BaCdZnF6 in Cmcm by DFT-r2SCAN -> theoretical density 5.67 g cm⁻³, formation energy with respect to competing phases 41 meV/atom, cohesive energy (E_coh) 4.16 eV atom⁻¹
TbNiGa2 in Cmcm by DFT-r2SCAN -> theoretical density 8.64 g cm⁻³, formation energy with respect to competing phases 14 meV/atom, DOS at the Fermi level 0.37 per eV per atom
Ti2W in I4/mmm by DFT-PBE -> theoretical density 9.28 g cm⁻³, cohesive energy (E_coh) 6.28 eV atom⁻¹, DOS at the Fermi level 1.78 per eV per atom
Ca3Ni5In in Imma by DFT-r2SCAN -> theoretical density 5.86 g cm⁻³, formation energy with respect to competing phases 57 meV/atom, cohesive energy (E_coh) 3.71 eV atom⁻¹, DOS at the Fermi level 0.45 per eV per atom